Simulation summary

Task: estimate the r2SCAN meta-GGA result for SrPtSe2 (R-3, rhombohedral).
Answer: mean atomic volume 25.2 Å^3/atom

Task: estimate the G0W0 with the Wannier-Mott model (from r2SCAN) result for LiBe4In4Al5Si6N20 (Pc, monoclinic) (remark: estimated for the indirect exciton, with the direct one at 4.99 eV, and with the binding by the Wannier-Mott model).
Answer: calculated optical gap E_opt from G_0W_0 plus the Bethe-Salpeter equation 4.80 eV